Computed values

## reaction of HF with SiF-O in water that breaks its Si-O bond at a corner of the prism Si₆O₉, on the edge between the two triangles, with H at the other corners (cluster model of SiO₂), explicit solvation by 3 further H2O, 1 mol dm⁻³ etchant, associative mechanism as an alternative to the lowest route found
LC-ωPBE-D3(BJ)/SMD//B3LYP-D4 results
remark: this method missed its lab check
Gibbs energy barrier at 25 °C (largest rise from the reactants or any minimum reached first): 60.0 kJ/mol